rev-vdW-DF2//r2SCAN+rVV10 run on Cu2O(100) surface bearing 5.6 bridging OH groups per nm², representing the native oxide of copper, tricarbonyl(trimethylenemethane)ruthenium adsorbed on a full inhibitor layer of acetylacetone (enol) (bound by Hacac + OH* → C5H7O2* + H2O; 2.8 per nm²), 1.43 nm² supercell (remark: not checked against measurements) finished: ΔE_ads for the molecularly adsorbed state (negative = stable) = -0.35 eV